Compound; Case; Functional; Remark; Result
CuAu-I ordered InGaAs₂; interstitial chlorine (Clᵢ) diffusion, an ordered alloy, path: the lowest for long-range travel within one plane, charge +1; HSE06; "a rival form or path lies close; not checked against measurements"; "lowest eigenvalue of the saddle-point elastic dipole tensor relative to the orientation-averaged ground state (positive for lattice expansion) -4.1 eV; ΔP_2 (ΔP_1 ≤ ΔP_2 ≤ ΔP_3), principal values of the saddle-point elastic dipole minus the orientation-averaged ground-state dipole, positive = expansive -0.9 eV; ΔP_max, largest principal elastic dipole of the transition state after subtracting the orientation-averaged ground-state dipole (positive for dilatation of the crystal) 8.4 eV"
gas-phase dissociative ionization e⁻ + GaCl3(thf) → GaCl3 + THF⁺ + 2 e⁻; thf: tetrahydrofuran; r2SCAN-D4//ωB97X-D3(BJ); not checked against measurements; reaction threshold energy from thermochemistry at 0 K 10.13 eV
monoclinic P21/c ZrO₂ with 3.12% cation-site Be doping and 1.56% of O sites vacant for charge compensation; film constrained in plane to the (111) net of the polar phase, biaxially strained by +2%, own lowest-energy orientation, alloy modeled by one Zr₃₁BeO₆₃ SQS; PBEsol; not checked against measurements; calculated bandgap energy (counting any defect levels) 3.59 eV
the gas-phase oxidative addition MoCp(CO)(NO) + SiH2Cl2 → Mo(SiH2Cl)CpCl(CO)(NO); -; ωB97M-V//ωB97X-D3(BJ) (ωB97X-V for some structures); this method missed its lab check on activation energies; enthalpy of the singlet transition state relative to the separated reactants at 298 K -64.7 kJ mol⁻¹